First-principles data

formula	space group	case	functional	remark	result	measured
Bi2 O1 S2	P4/nmm, No. 129	+3% (001) biaxial strain	vdW-DF-C09	-	lowest optical phonon at the zone centre (negative if imaginary) 13.73 cm⁻¹	-
Sr3S2Se	P-3m1	-	DFT (LDA)	-	volume 26.9 Å³ per atom	-
ordered Ti2Ge0.5Si0.5	I422, No. 97	-	SCAN+rVV10	doubtful: it includes the strain energy of another functional's geometry	energy of formation -0.69 eV per atom	-
Al1 Li2 Se4 Tl1	I-4, No. 82	-3% (001) biaxial strain	vdW-DF-C09	-	volume 24.6 Å³ per atom	-
GaBAsSb	Pmm2	-	TPSS	-	calculated band gap 0.00 eV	-
Nb2 Pt1	I4/mcm, No. 140	under 12 GPa pressure	DFT-PBEsol	-	calculated band gap 0.00 eV	Nb2 Pt1 (P42/mnm) at ambient pressure: band gap = 0 eV (a metal, no gap)
ordered Cd0.25Zn0.75O	P-4m2, No. 115	-	r²SCAN+D4	doubtful	static permittivity 10.4	-
As2 Mg1 Si1	Pna21, No. 33	-	r²SCAN+D3(BJ)	-	energy of formation -0.41 eV per atom	-
Hf1 Te2	P63mc, No. 186	-1% (0001) biaxial strain	rVV10	-	density of states within about 0.2 eV of the Fermi level 0.298 states/eV per atom; energy relative to the unstrained cell 1.814 meV/atom; mean in-plane stress, positive in tension -0.812 GPa	-
Na2SnTeO6	R3	-	DFT-PBEsol	-	energy of formation -1.58 eV per atom	-
vacancy-ordered double perovskite Rb2TeBr6	Fm-3m	-	PBEsol+D3(BJ)	-	calculated smallest direct gap 1.887 eV	-
Ag2 P1 Se4	I-42m, No. 121	-	DFT-PBEsol	doubtful: it relaxed to a cell whose proportions differ from the given one's by over 8%	volume 26.4 Å³ per atom	-